Calculations on an O atom (bonded to 1 In and 3 Zn; 2.94 Å from the defect) at interstitial H (charge -1; as H on metal; nearest metals In at 1.8 Å, Zn at 2.5 Å, Zn at 2.6 Å, Zn at 2.7 Å and Zn at 3.2 Å) in a-InZnO (In:Zn = 1:3) with r²SCAN (remark: not checked against measurements; a learned potential made the glass; usually not the lowest form at this charge; without the cell's charged background, about 0.2 eV higher per unit of positive charge; with the core hole its sign may differ) yield an initial-state O 1s core-level binding energy shift relative to the O average in the defect-free film of 0.17 eV and an O 1s binding energy shift in the initial-state approximation, relative to the same atom without the defect of -0.02 eV.

With r²SCAN, we obtain for an O atom (bonded to 2 In and 1 Zn; 3.59 Å from the defect) at an O vacancy with one H 2.6 Å away (charge -1; as H on metal; the missing O was bonded to 2 In and 2 Zn; the metals nearest to the vacant site are In at 1.6 Å, In at 2.0 Å, Zn at 2.2 Å, Zn at 2.3 Å and Ga at 3.4 Å) in reduced-density amorphous InGaZnO4 (ρ = 5.24 g cm⁻³) (remark: not checked against measurements; a learned potential made the glass; metals trap two of the electrons, and in HSE06 such forms are almost never as stable as charge +1; without the cell's charged background, about 0.2 eV higher per unit of positive charge; with the core hole its sign may differ) an initial-state O 1s core-level binding energy shift relative to the O average in the defect-free film of -1.05 eV and an O 1s binding energy shift in the initial-state approximation, relative to the same atom without the defect of -0.30 eV.

With r²SCAN, we obtain for an O atom (bonded to 3 In and 1 Ga; to 2 In and 1 Ga without the defect; 1.52 Å from the defect) at an O vacancy (charge +2; the missing O was bonded to 3 In and 1 Ga; nearest metals Ga at 1.8 Å, In at 2.1 Å, In at 2.1 Å, In at 2.6 Å and Ga at 3.8 Å) in a-InGaO (In:Ga = 2:1) (remark: not checked against measurements; a learned potential made the glass; includes a lasting rearrangement of the glass; without the cell's charged background, about 0.2 eV higher per unit of positive charge; with the core hole its sign may differ) an initial-state O 1s core-level binding energy shift relative to the O average in the defect-free film of 0.03 eV and an O 1s binding energy shift in the initial-state approximation, relative to the same atom without the defect of 0.24 eV.

With r²SCAN, we obtain for an O atom (bonded to 1 In and 2 Zn; to 1 In and 3 Zn without the defect; 3.54 Å from the defect) at an O vacancy holding one H (charge +1; as H on metal; the missing O was bonded to 2 In and 1 Zn; nearest metals Zn at 1.8 Å, In at 2.1 Å, In at 2.6 Å, In at 3.7 Å and Zn at 3.8 Å) in a-InZnO (In:Zn = 2:1) (remark: not checked against measurements; a learned potential made the glass; includes a lasting rearrangement of the glass; without the cell's charged background, about 0.2 eV higher per unit of positive charge; with the core hole its sign may differ) an initial-state O 1s core-level binding energy shift relative to the O average in the defect-free film of -0.13 eV and an O 1s binding energy shift in the initial-state approximation, relative to the same atom without the defect of -0.08 eV.

Calculations on an O atom (bonded to 3 Ga; 3.45 Å from the defect) at an O vacancy (charge 0; the missing O was bonded to 1 Ga and 2 Zn; nearest metals Zn at 1.3 Å, Ga at 1.6 Å, Zn at 2.2 Å, Zn at 3.4 Å and Ga at 3.4 Å) in a-GaZnO (Ga:Zn = 1:2) with r²SCAN (remark: not checked against measurements; a learned potential made the glass; with the core hole its sign may differ) yield an initial-state O 1s core-level binding energy shift relative to the O average in the defect-free film of 0.23 eV and an O 1s binding energy shift in the initial-state approximation, relative to the same atom without the defect of -0.11 eV.

Calculations on an O atom (bonded to 4 In; 3.70 Å from the defect) at an O vacancy (charge +2; the missing O was bonded to 3 In; nearest metals In at 2.3 Å, In at 2.5 Å, In at 2.8 Å, In at 3.0 Å and In at 3.1 Å) in amorphous In-Ga-Zn-O (In:Ga:Zn = 4:1:1) with r²SCAN (remark: not checked against measurements; a learned potential made the glass; without the cell's charged background, about 0.2 eV higher per unit of positive charge; with the core hole its sign may differ) yield an initial-state O 1s core-level binding energy shift relative to the O average in the defect-free film of 0.03 eV and an O 1s binding energy shift in the initial-state approximation, relative to the same atom without the defect of 0.16 eV.

Calculations on an O atom (bonded to 1 In and 2 Ga; 3.01 Å from the defect) at interstitial H (charge -1; as a hydroxyl; nearest metals Ga at 2.1 Å, Ga at 2.3 Å, In at 2.4 Å, Zn at 2.7 Å and Zn at 3.2 Å) in amorphous In-Ga-Zn-O (In:Ga:Zn = 2:3:1) with r²SCAN (remark: not checked against measurements; a learned potential made the glass; the structure isn't a minimum in HSE06; metals trap two of the electrons, and in HSE06 such forms are almost never as stable as charge +1; without the cell's charged background, about 0.2 eV higher per unit of positive charge; with the core hole its sign may differ) yield an initial-state O 1s core-level binding energy shift relative to the O average in the defect-free film of 0.46 eV and an O 1s binding energy shift in the initial-state approximation, relative to the same atom without the defect of 0.07 eV.

Calculations on an O atom (bonded to 2 In and 1 Ga; 3.61 Å from the defect) at an O vacancy with one H 2.2 Å away (charge -1; as H on metal; the missing O was bonded to 2 In and 1 Zn; the metals nearest to the vacant site are Zn at 1.7 Å, In at 2.0 Å, In at 2.4 Å, Zn at 2.9 Å and Ga at 3.5 Å) in amorphous In-Ga-Zn-O (In:Ga:Zn = 2:1:2) with r²SCAN (remark: not checked against measurements; a learned potential made the glass; metals trap two of the electrons, and in HSE06 such forms are almost never as stable as charge +1; without the cell's charged background, about 0.2 eV higher per unit of positive charge; with the core hole its sign may differ) yield an initial-state O 1s core-level binding energy shift relative to the O average in the defect-free film of 0.05 eV and an O 1s binding energy shift in the initial-state approximation, relative to the same atom without the defect of 0.22 eV.

With r²SCAN, we obtain for an O atom (bonded to 4 In; 3.36 Å from the defect) at an O vacancy (charge +2; the missing O was bonded to 3 In and 1 Ga; nearest metals Ga at 2.0 Å, In at 2.3 Å, In at 2.4 Å, In at 2.9 Å and In at 3.5 Å) in amorphous In-Ga-Zn-O (In:Ga:Zn = 10:1:1) (remark: not checked against measurements; a learned potential made the glass; includes a lasting rearrangement of the glass; without the cell's charged background, about 0.2 eV higher per unit of positive charge; with the core hole its sign may differ) an initial-state O 1s core-level binding energy shift relative to the O average in the defect-free film of 0.06 eV and an O 1s binding energy shift in the initial-state approximation, relative to the same atom without the defect of -0.26 eV.

Calculations on an O atom (bonded to 2 Ga and 1 Zn; 3.49 Å from the defect) at interstitial H (charge -1; as a hydroxyl; nearest metals Zn at 2.3 Å, Zn at 2.4 Å, Ga at 2.6 Å, Zn at 2.8 Å and Ga at 3.1 Å) in amorphous In-Ga-Zn oxide (In:Ga:Zn = 1:2:1) with r²SCAN (remark: not checked against measurements; a learned potential made the glass; metals trap two of the electrons, and in HSE06 such forms are almost never as stable as charge +1; without the cell's charged background, about 0.2 eV higher per unit of positive charge; with the core hole its sign may differ) yield an initial-state O 1s core-level binding energy shift relative to the O average in the defect-free film of 0.08 eV and an O 1s binding energy shift in the initial-state approximation, relative to the same atom without the defect of 0.05 eV.

With r²SCAN, we obtain for an O atom (bonded to 1 Ga and 3 Zn; 3.08 Å from the defect) at interstitial H (charge -1; as a hydroxyl; nearest metals Ga at 2.3 Å, Zn at 2.3 Å, Zn at 2.6 Å, Zn at 2.7 Å and Zn at 2.8 Å) in amorphous In-Ga-Zn-O (In:Ga:Zn = 1:3:6) (remark: not checked against measurements; a learned potential made the glass; metals trap two of the electrons, and in HSE06 such forms are almost never as stable as charge +1; without the cell's charged background, about 0.2 eV higher per unit of positive charge; with the core hole its sign may differ) an initial-state O 1s core-level binding energy shift relative to the O average in the defect-free film of -0.17 eV and an O 1s binding energy shift in the initial-state approximation, relative to the same atom without the defect of -0.15 eV.

Calculations on an O atom (bonded to 1 Ga and 3 Zn; 3.31 Å from the defect) at interstitial H (charge -1; as H on metal; nearest metals Ga at 1.5 Å, Zn at 2.8 Å, Zn at 2.9 Å, Ga at 3.1 Å and Ga at 3.2 Å) in amorphous Ga-Zn oxide (Ga:Zn = 1:1) with r²SCAN (remark: not checked against measurements; a learned potential made the glass; usually not the lowest form at this charge; without the cell's charged background, about 0.2 eV higher per unit of positive charge; with the core hole its sign may differ) yield an initial-state O 1s core-level binding energy shift relative to the O average in the defect-free film of 0.15 eV and an O 1s binding energy shift in the initial-state approximation, relative to the same atom without the defect of -0.05 eV.

Calculations on an O atom (bonded to 2 In and 2 Zn; 2.63 Å from the defect) at an O vacancy holding two H (charge +2; as one H on metal and a hydroxyl; the missing O was bonded to 3 In and 1 Zn; nearest metals In at 2.1 Å, In at 2.1 Å, Zn at 2.5 Å, In at 2.6 Å and Zn at 3.2 Å) in amorphous In-Ga-Zn-O (In:Ga:Zn = 2:1:3) with r²SCAN (remark: not checked against measurements; a learned potential made the glass; without the cell's charged background, about 0.2 eV higher per unit of positive charge; with the core hole its sign may differ) yield an initial-state O 1s core-level binding energy shift relative to the O average in the defect-free film of 0.80 eV and an O 1s binding energy shift in the initial-state approximation, relative to the same atom without the defect of 0.23 eV.

Calculations on an O atom (bonded to 1 In and 2 Ga; 3.52 Å from the defect) at interstitial H (charge +1; as a hydroxyl; nearest metals Ga at 2.3 Å, Ga at 2.5 Å, In at 2.5 Å, Ga at 2.6 Å and Ga at 3.0 Å) in a-InGaO (In:Ga = 1:5) with r²SCAN (remark: not checked against measurements; a learned potential made the glass; without the cell's charged background, about 0.2 eV higher per unit of positive charge; with the core hole its sign may differ) yield an initial-state O 1s core-level binding energy shift relative to the O average in the defect-free film of -0.14 eV and an O 1s binding energy shift in the initial-state approximation, relative to the same atom without the defect of -0.10 eV.

Calculations on an O atom (of a hydroxyl; neighbours Ga at 1.96 Å (which has 5 O), In at 2.23 Å (6 O); H at 0.971 Å; 0.97 Å from the defect) at interstitial H (charge +1; as a hydroxyl; nearest metals Ga at 2.5 Å, Ga at 2.7 Å, Ga at 2.7 Å, In at 2.7 Å and Ga at 3.3 Å) in a-InGaO (In:Ga = 1:2) with r²SCAN (remark: not checked against measurements; a learned potential made the glass; without the cell's charged background, about 0.2 eV higher per unit of positive charge; with the core hole its sign may differ) yield an initial-state O 1s core-level binding energy shift relative to the O average in the defect-free film of 0.53 eV and an O 1s binding energy shift in the initial-state approximation, relative to the same atom without the defect of 0.92 eV.

Calculations on an O atom (bonded to 4 Zn; 2.72 Å from the defect) at interstitial H (charge -1; as a hydroxyl; nearest metals Zn at 2.4 Å, Zn at 2.4 Å, Zn at 2.4 Å, Zn at 2.6 Å and Zn at 2.7 Å) in amorphous In-Zn oxide (In:Zn = 1:5) with r²SCAN (remark: not checked against measurements; a learned potential made the glass; metals trap two of the electrons, and in HSE06 such forms are almost never as stable as charge +1; includes a lasting rearrangement of the glass; without the cell's charged background, about 0.2 eV higher per unit of positive charge; with the core hole its sign may differ) yield an initial-state O 1s core-level binding energy shift relative to the O average in the defect-free film of 0.12 eV and an O 1s binding energy shift in the initial-state approximation, relative to the same atom without the defect of 0.12 eV.

With r²SCAN, we obtain for an O atom (bonded to 3 In and 1 Zn; to 3 In without the defect; 3.28 Å from the defect) at interstitial H (charge -1; as a hydroxyl; nearest metals Ga at 2.5 Å, In at 2.7 Å, Ga at 2.7 Å, In at 2.9 Å and Ga at 3.1 Å) in amorphous In-Ga-Zn-O (In:Ga:Zn = 3:1:1) (remark: not checked against measurements; a learned potential made the glass; it may ionize in a larger cell; metals trap two of the electrons, and in HSE06 such forms are almost never as stable as charge +1; includes a lasting rearrangement of the glass; without the cell's charged background, about 0.2 eV higher per unit of positive charge; with the core hole its sign may differ) an initial-state O 1s core-level binding energy shift relative to the O average in the defect-free film of -0.55 eV and an O 1s binding energy shift in the initial-state approximation, relative to the same atom without the defect of 0.10 eV.

Calculations on an O atom (bonded to 1 In, 1 Ga and 2 Zn; 3.57 Å from the defect) at an O vacancy (charge +2; the missing O was bonded to 2 In and 2 Zn; nearest metals Zn at 2.3 Å, In at 2.3 Å, In at 2.4 Å, Zn at 2.9 Å and Zn at 3.2 Å) in amorphous In-Ga-Zn-O (In:Ga:Zn = 1:1:2) with r²SCAN (remark: not checked against measurements; a learned potential made the glass; includes a lasting rearrangement of the glass; without the cell's charged background, about 0.2 eV higher per unit of positive charge; with the core hole its sign may differ) yield an initial-state O 1s core-level binding energy shift relative to the O average in the defect-free film of 0.03 eV and an O 1s binding energy shift in the initial-state approximation, relative to the same atom without the defect of -0.03 eV.

Calculations on an O atom (bonded to 2 Ga and 1 Zn; 3.66 Å from the defect) at interstitial H (charge -1; as H on metal; nearest metals Zn at 1.6 Å, Zn at 1.7 Å, Zn at 2.8 Å, Ga at 3.0 Å and Zn at 3.1 Å) in a-GaZnO (Ga:Zn = 2:1) with r²SCAN (remark: not checked against measurements; a learned potential made the glass; usually not the lowest form at this charge; without the cell's charged background, about 0.2 eV higher per unit of positive charge; with the core hole its sign may differ) yield an initial-state O 1s core-level binding energy shift relative to the O average in the defect-free film of 0.20 eV and an O 1s binding energy shift in the initial-state approximation, relative to the same atom without the defect of 0.07 eV.

Calculations on an O atom (bonded to 1 In and 3 Zn; 2.62 Å from the defect) at interstitial H (charge +1; as a hydroxyl; nearest metals Zn at 2.5 Å, Zn at 2.5 Å, Zn at 2.5 Å, In at 2.7 Å and In at 2.8 Å) in a-InZnO (In:Zn = 1:1) with r²SCAN (remark: not checked against measurements; a learned potential made the glass; includes a lasting rearrangement of the glass; without the cell's charged background, about 0.2 eV higher per unit of positive charge; with the core hole its sign may differ) yield an initial-state O 1s core-level binding energy shift relative to the O average in the defect-free film of 0.62 eV and an O 1s binding energy shift in the initial-state approximation, relative to the same atom without the defect of 0.36 eV.

Calculations on an O atom (bonded to 2 Ga and 1 Zn; 2.88 Å from the defect) at an O vacancy holding two H (charge 0; as two H on metals; the missing O was bonded to 3 Ga; nearest metals Ga at 1.8 Å, Ga at 2.1 Å, Ga at 2.2 Å, Ga at 3.1 Å and Zn at 3.4 Å) in a-GaZnO (Ga:Zn = 5:1) with r²SCAN (remark: not checked against measurements; a learned potential made the glass; with the core hole its sign may differ) yield an initial-state O 1s core-level binding energy shift relative to the O average in the defect-free film of -0.42 eV and an O 1s binding energy shift in the initial-state approximation, relative to the same atom without the defect of 0.09 eV.

With r²SCAN, we obtain for an O atom (bonded to 1 Ga and 3 Zn; 3.43 Å from the defect) at interstitial H (charge +1; as a hydroxyl; nearest metals Zn at 2.4 Å, Zn at 2.5 Å, Zn at 2.6 Å, Zn at 2.8 Å and Zn at 2.8 Å) in a-GaZnO (Ga:Zn = 1:5) (remark: not checked against measurements; a learned potential made the glass; without the cell's charged background, about 0.2 eV higher per unit of positive charge; with the core hole its sign may differ) an initial-state O 1s core-level binding energy shift relative to the O average in the defect-free film of 0.21 eV and an O 1s binding energy shift in the initial-state approximation, relative to the same atom without the defect of -0.01 eV.

Calculations on an O atom (neighbours Ga at 1.83 Å (which has 3 O), Ga at 1.88 Å (4 O), Zn at 2.01 Å (4 O); 1.74 Å from the defect) at an O vacancy (charge 0; the missing O was bonded to 1 In, 1 Ga and 1 Zn; nearest metals Zn at 2.1 Å, In at 2.3 Å, Ga at 2.5 Å, Ga at 2.6 Å and Zn at 3.2 Å) in amorphous In-Ga-Zn oxide (In:Ga:Zn = 3:2:1) with r²SCAN (remark: not checked against measurements; a learned potential made the glass; with the core hole its sign may differ) yield an initial-state O 1s core-level binding energy shift relative to the O average in the defect-free film of 0.02 eV and an O 1s binding energy shift in the initial-state approximation, relative to the same atom without the defect of -0.68 eV.